Computed values

Task: estimate the DFT-HSE06 result for the (C<sub>B</sub>–C<sub>B</sub>) defect complex in cubic BN (charge +1, spin 1/2, about Cs symmetry, nucleus: N with 1 C at 1.42 Å and 2 B at 1.53 Å, 2.09 Å from the atom with the most spin) (remark: the sign means little, as η is near 1).
Answer: quadrupolar coupling constant C<sub>Q</sub> for nitrogen-14 3.46 MHz and quadrupolar asymmetry parameter η<sub>Q</sub> 0.96

Task: estimate the r²SCAN on r²SCAN+rVV10 geometries result for an O atom (in CH3O3S; bonded to S; accepting an H bond from O; one of 2 alike) of the adsorbed product of the step OH* + MeSO3H → O3SMe* + H2O on hydroxylated β-Ga<sub>2</sub>O<sub>3</sub>(010) surface with 5.8 terminal and 5.8 bridging OH groups per nm² (areal coverage of 0.73 per square nanometer) (remark: the product may have lower forms).
Answer: atoms-in-molecules (AIM) charge on O in the ground state -1.35 e, Bader charge of O with the core hole (hole charge included) -0.75 e, core-hole-induced increase in the adsorbate's Bader electron count (overestimates CT) 0.12 and range (max − min) of O 1s shifts over like atoms in the initial-state approximation 0.15 eV

Task: estimate the RPBE//rev-vdW-DF2 result for RhCl(PF3)2 adsorbed on Rh(211) precovered with 4.5 Si per nm² (1.78 nm² cell) (remark: the same calculation in rev-vdW-DF2 missed its lab check on clean surfaces; a bond is so stretched that an adsorbate may be little more than its pieces; it may split as it lands; an adsorbed state may be short-lived).
Answer: ΔΔE_ads vs. clean surface (positive = weaker binding) -0.28 eV

Q: What does HSE06 on r²SCAN geometries give for an O atom (bonded to 1 In and 3 Zn; 2.86 Å from the defect) at an O vacancy (charge 0; the missing O was bonded to 2 In and 2 Zn; nearest metals In at 1.7 Å, Zn at 1.7 Å, In at 2.4 Å, Zn at 2.7 Å and Zn at 3.1 Å) in amorphous In-Ga-Zn-O (In:Ga:Zn = 5:1:6) (remark: such values missed their lab check; a learned potential made the glass; the sign means little, as η is near 1)?
A: The nuclear quadrupole coupling constant C_Q of ¹⁷O is 3.04 MHz.

Task: estimate the DFT-HSE06 result for a vanadium-for-titanium substitution in rhombohedral BaO<sub>3</sub>Ti (remark: this method missed its lab check).
Answer: highest stable charge state 1 e

Q: What does LAK with a full core hole on r²SCAN geometries give for an O atom (neighbours Ga at 1.86 Å (which has 4 O), In at 2.23 Å (5 O), In at 2.26 Å (6 O), In at 2.59 Å (6 O); 2.4 Å from the defect) at an O vacancy (charge +2; the missing O was bonded to 3 In and 1 Ga; nearest metals In at 1.9 Å, In at 2.2 Å, Ga at 2.4 Å, In at 2.6 Å and In at 3.3 Å) in In-Ga-O in the amorphous phase (In:Ga at. ratio 3:1) (remark: such values missed their lab check; a learned potential made the glass)?
A: The O K-edge NEXAFS onset shift referenced to the same atom without the defect is -0.46 eV and the O K-edge XAS centroid shift vs. the same atom in the defect-free structure is -0.67 eV.

Q: What does DFT-r2SCAN give for a SnS-type SiGeSeTe monolayer in which Si and Te sit on the upper side and Ge and Se on the lower side (in a form that is relaxed from a start with the two planes slid opposite ways, and the metals close together between the chalcogens, on the polar form's lattice) (remark: not checked against measurements; the gap closes away from the polar form, so it's sensitive to the k-mesh)?
A: The relative energy (polar phase set to zero) is -372.29 meV per 4-atom cell.

Q: What does HSE06 on r²SCAN geometries give for BP (F-43m) with C on 1.56% of the P sites (6.7×10²⁰ cm⁻³) (periodic array of neutral dopants, at the undoped r2SCAN lattice, no spin-orbit coupling) (remark: not checked against measurements)?
A: The ΔE<sub>V</sub> on doping (host-core aligned) is 0.094 eV, the Bloch character retained by the valence band edge is 98 %, the percentage contribution of carbon to the valence band maximum (VBM) is 1.4 %, the dopant-induced CB edge shift (host-core reference) is 0.053 eV, the CBM spectral weight is 99 % and the C character of the CBM is 0.1 %.

Q: What does PBEsol on r²SCAN geometries give for vacancy-assisted manganese migration in MoP in P-6m2 (substitutional on the Mo site, paired with V_Mo)?
A: The local magnetic moment on Mn in the most stable configuration is 1.74 μ_B.

Q: What does PBEsol ΔSCF on r²SCAN+rVV10 geometries give for a C atom (bonded to 3 C, and to Ru of the surface) of intact adsorbed (2,4-dimethylpentadienyl)(ethylcyclopentadienyl)ruthenium on clean (110) surface of RuAl (areal coverage of 1.00 per square nanometer) (remark: not checked against measurements; partly dissociated, with a bond stretched by over 18%)?
A: The core-level C 1s binding-energy shift (relative to C bonded to 3 C and Ru in gaseous Ru(EtCp)(dmpd), 1.43, 1.43, 1.51 and 2.15 Å from its heavy neighbours, after adding the adsorbate-free surface's work function) is -0.75 eV.

Task: estimate the PBEsol on r²SCAN+rVV10 geometries result for a free-standing ZrO<sub>2</sub> slab (parent phase: polar orthorhombic Pca21, orientation: (010), cation layers: 6) (P ∥ c, 2 HF(ads) per face, 27 Å² cell) (remark: not checked against measurements; the bare film is only metastable).
Answer: ΔE per adsorbed HF with respect to the clean film (negative when adsorption is favored) -2.139 eV

Task: estimate the DFT-r2SCAN result for interstitial Mo at the Frank partial of vacancy type in Si in Fd-3m (Burgers vector 1/3⟨111⟩, line along ⟨110⟩, fault plane (111), core structure: 5/7 ring, with every atom fourfold, one defect per 15.4 Å of line) (remark: this method missed its lab check).
Answer: E<sub>b</sub> to the dislocation (q = 0, E<sub>b</sub> > 0 attractive) 1.13 eV and E<sub>b</sub> to the dislocation (q = +1, E<sub>b</sub> > 0 attractive) 1.22 eV

Q: What does LAK on r²SCAN geometries give for a Ga atom (bonded to 5 O at 1.88 to 2.10 Å) in amorphous Ga-Zn oxide (Ga:Zn = 2:1) (defect-free, quenched sample 5) (remark: such values missed their lab check; a learned potential made the glass; the sign means little, as η is near 1)?
A: The ⁷¹Ga quadrupolar coupling constant C_Q is -9.8 MHz.

Task: estimate the r²SCAN+rVV10 result for the etch reaction CuCl(s) + CH3CN(g) → CuCl(CH3CN)(g) of CuCl bulk in F-43m.
Answer: overall reaction energy per removed atom 0.49 eV

Q: What does ωB97M-V//ωB97X-D3(BJ) give for the gas-phase ligand exchange Rh(EtCp)(chd) + Al(CH3)3 → Rh(CH3)(chd) + Al(EtCp)(CH3)2 (chd: 1,3-cyclohexadiene) (remark: not checked against measurements)?
A: The ΔH of reaction at 298 K is 185.5 kJ mol⁻¹, the ΔG of reaction at 100 °C and 1 bar is 175.6 kJ mol⁻¹, the ΔG of reaction at 200 °C and 1 bar is 172.3 kJ mol⁻¹, the ΔG of reaction at 300 °C and 1 bar is 169.0 kJ mol⁻¹ and the ΔG of reaction at 400 °C and 1 bar is 165.5 kJ mol⁻¹.

Task: estimate the DFT-r2SCAN result for V at the Mo(110)/β-Si<sub>3</sub>N<sub>4</sub>(0001) coincidence interface (solute at its lowest-energy site, one per 1.05 nm², with Si<sub>3</sub>N<sub>4</sub> strained 3.6% and 1.5% to fit a 15:2 surface-cell match at 19.5° rotation) (remark: an idealized interface, with no sites tried inside the Si3N4).
Answer: shortest V–N interatomic distance involving the solute 2.02 angstrom, shortest V–Si interatomic distance involving the solute 2.57 angstrom, shortest V–Mo interatomic distance involving the solute 2.62 angstrom, atoms-in-molecules (AIM) charge of the V solute atom 1.13 e, Hirshfeld-partitioned magnetic moment of solute V 0.00 μ_B and atomic volume of the V solute (Voronoi) 13.5 Å3

Q: What does r²SCAN+rVV10 give for a wurtzite-phase Al<sub>0.67</sub>Sc<sub>0.33</sub>N(0001) layer between two molybdenum (110) contacts held at the same potential (8 cation planes thick, ordered alloy with zigzag chains of the rarer cation, at +1% biaxial strain, bcc Mo strained to fit the film, abrupt single-domain model, planes counted from the interface that the polarization points away from) (remark: not checked against measurements)?
A: The mean cation Bader charge q<sub>Bader</sub> in cation plane 1 is 2.18 e, the mean cation Bader charge q<sub>Bader</sub> in cation plane 2 is 2.23 e, the mean cation Bader charge q<sub>Bader</sub> in cation plane 3 is 2.23 e, the mean cation Bader charge q<sub>Bader</sub> in cation plane 4 is 2.23 e, the mean cation Bader charge q<sub>Bader</sub> in cation plane 5 is 2.23 e and the mean cation Bader charge q<sub>Bader</sub> in cation plane 6 is 2.23 e.

Q: What does HSE06 on r²SCAN geometries give for an O atom (bonded to 1 Ga and 2 Zn; 3.30 Å from the defect) at interstitial H (charge +1; as a hydroxyl; nearest metals Zn at 2.4 Å, Zn at 2.5 Å, Zn at 2.6 Å, Zn at 2.6 Å and Ga at 2.8 Å) in Ga-Zn-O in the amorphous phase (Ga:Zn at. ratio 1:5) (remark: such values missed their lab check; a learned potential made the glass)?
A: The nuclear quadrupole coupling constant C_Q of ¹⁷O is 3.39 MHz.

Task: estimate the r²SCAN on HSE06 geometries result for Si on Al's site next to Zn on Al's site in α-Al2O3 in R-3c (charge -1, spin 1/2, about C1 symmetry, nucleus: O with 3 Al at 1.79 to 1.91 Å, 2.36 Å from the atom with the most spin) (remark: this charge is never the stable one).
Answer: nuclear quadrupole coupling constant of ¹⁷O 2.43 MHz and site spin magnetisation (Voronoi-cell integration) 0.098 electrons

Q: What does a mean-field microkinetic model on optB88-vdW//rev-vdW-DF2 (worse than guessing on published processes) give for thermal Ir ALD on Ir(211) (Ir(hfac)(CO)<sub>2</sub>/purge/Si<sub>2</sub>H<sub>6</sub>/purge) (doses: 10 Pa for 2 s then 100 Pa for 10 s, with 5 s purges, hfac: hexafluoroacetylacetonate) (remark: this model missed its lab check; every site acts as a step edge in the model; the precursor already loosens a ligand as it lands; the model has no sink for the precursor's carbon, so any that stays limits growth; no growth of Ir, with solid Ir3Si5 favoured; that may be false, as this functional puts deposition too far uphill)?
A: The net Ir gain per ALD cycle at a substrate temperature of 200 °C is 0.00 atoms/nm².

Task: estimate the DFT-r2SCAN result for the (110) surface of SrTiO3 in Pm-3m (cubic perovskite structure, 16.6 Å slab, relaxed in the 1×1 cell, a cut that shares one atomic plane's atoms between the two sides, with O outermost on both sides, for the outermost O atom) (remark: in r2SCAN the structure is unstable, or nearly so, even before it's strained; may depend on the slab's thickness).
Answer: vertical shift from the bulk lattice site (positive towards the vacuum) -0.33 angstrom, lateral displacement relative to the bulk-terminated position 0.23 angstrom, q<sub>Bader</sub> -1.17 e and nearest O–Ti separation 1.74 angstrom

Q: What does r²SCAN+rVV10 give for a SnS-type SnSiSSe monolayer in which Si and S sit on the upper side and Sn and Se on the lower side (in a form with the cell's two metals shifted opposite ways, on the polar form's lattice) (remark: not checked against measurements; the gap closes away from the polar form, so it's sensitive to the k-mesh)?
A: The relative energy (polar phase set to zero) is 217.87 meV per 4-atom cell.

Q: What does DFT-HSE06 give for N_O with added H near the a-HfO<sub>2</sub>/a-In<sub>2</sub>O<sub>3</sub> interface (at a depth of 0.6 Å in amorphous In<sub>2</sub>O<sub>3</sub> from interface 1) (remark: one site in one model; the passivant doesn't stay bonded at the defect; its depth differs with its charge)?
A: The total spin magnetisation in charge state +5 is 1 μ_B and the largest Hirshfeld atomic magnetic moment, on N, in charge state +5 is 0.52 μ_B.

Q: What does r²SCAN molecular dynamics give for a recoiling Mo atom in MoS2 (2H polytype, bonded to 6 S, 150-atom cell at 0 K, at r2SCAN+rVV10's lattice, kicked along [-1 0.5 0.5 0.29], 24° from pointing at a bonded neighbour, on a line that passes 1.0 Å from the S atom 2.2 Å ahead, one trajectory after a recoil of 20.6 eV)?
A: The distance of the primary knock-on atom (PKA) from its initial position at 6.56 fs is 0.41 angstrom, the distance of the primary knock-on atom (PKA) from its initial position at 10.36 fs is 0.63 angstrom, the distance of the primary knock-on atom (PKA) from its initial position at 14.64 fs is 0.85 angstrom, the distance of the primary knock-on atom (PKA) from its initial position at 21.34 fs is 1.12 angstrom, the distance of the primary knock-on atom (PKA) from its initial position at 30.1 fs is 1.39 angstrom and the distance of the primary knock-on atom (PKA) from its initial position at 46.75 fs is 1.85 angstrom.